Formula & Space group & Case & Method & Remark & Result \\
\hline
HfTe5 & - & neutral Te vacancy (site 2 of 5) in a sheet, 30-atom cell & GGA-PBEsol & - & calculated largest spacing between adjacent energy levels near the Fermi level 0.277 eV; calculated highest occupied to lowest unoccupied eigenvalue gap 0.277 eV \\
tetragonal La2ZnN2 & #139 & aluminum substituting for zinc (Al_Zn), substitution level 1/5 & DFT-LDA & doubtful: it includes the strain energy of another functional's geometry & ΔE_sub -0.80 eV \\
tetragonal ScZr4N5 & #87 & - & OFR2 & - & calculated VBM–CBM gap 0.00 eV \\
tetragonal La2Pd4Ge3Si & #115 & - & r²SCAN & - & density of states within about 0.4 eV of the Fermi energy 0.509 states/eV per atom \\
B5P2AsSb2 & Imm2 & (010) surface, 6.8 Å film & GGA-PBEsol & - & ionization energy 4.86 eV \\
triclinic Pb2SnS2Se & #1 & neutral tin-on-selenium antisite (Sn_Se) (next to 3 Pb and 3 Sn), 36-atom simulation cell, with respect to the elemental phases & GGA-PBEsol & - & E_f 2.03 eV \\
tetragonal TaRuO4 & #109 & - & GGA-PBEsol & - & calculated VBM–CBM gap 0.00 eV \\
monoclinic Ba2CaAg2S4 & #12 & - & MACE-MPA-0 (machine-learned potential) & - & enthalpy of formation -1.40 eV atom⁻¹ \\
trigonal W2TiSiC4 & #156 & - & PET-MAD-S 1.6 (machine-learned potential) & - & minimum optical phonon frequency ω_min at the Γ point (imaginary modes negative) 67.33 cm⁻¹ \\
monoclinic Cs2NaLi3As2 & #6 & neutral vacant lithium site (Va_Li) (next to 3 As, 1 Li and 2 Na), 32-atom simulation cell, with respect to the elemental phases & LAK & doubtful: it includes the strain energy of another functional's geometry & E_f 1.18 eV \\
tetragonal InGaPSb & #115 & silicon substituting for antimony (Si_Sb) (next to 4 Ga), substitution level 1/8 & r²SCAN & - & unit-cell edge length a 4.195 angstrom; unit-cell edge length c 12.14 angstrom; average bond length at the dopant site (4 nearest neighbors) 2.408 angstrom; ΔV_atom/V_atom -1.855 % \\
Hf3Ti2Se10 & - & indium substituting for hafnium (In_Hf) (site 2 of 2) in a sheet, substitution level 1/6 & HSE & - & calculated largest spacing between adjacent energy levels near the Fermi level 0.638 eV; calculated highest occupied to lowest unoccupied eigenvalue gap 0.000 eV \\